Calculated properties

r2SCAN+rVV10 run on Ba3Bi4Pd2 [C2/m, no. 12] finished: avg. Bader vol. (Ba) = 28.8 Å^3, avg. Bader vol. (Pd) = 22.5 Å^3, avg. Bader vol. (Bi) = 38.1 Å^3
r²SCAN run on CoMn2Te4 [Fd-3m, no. 227] finished: avg. Bader vol. (Co) = 16.1 Å^3, avg. Bader vol. (Mn) = 12.9 Å^3, avg. Bader vol. (Te) = 34.8 Å^3
r2SCAN+rVV10 run on Ag3Br2I [Imm2, no. 44] finished: avg. Bader vol. (Ag) = 25.0 Å^3, avg. Bader vol. (I) = 43.0 Å^3, avg. Bader vol. (Br) = 34.4 Å^3
r2SCAN+rVV10 run on Br6Cd2LiTl [C2/c, no. 15] finished: avg. Bader vol. (Li) = 4.0 Å^3, avg. Bader vol. (Tl) = 31.1 Å^3, avg. Bader vol. (Cd) = 21.2 Å^3, avg. Bader vol. (Br) = 40.7 Å^3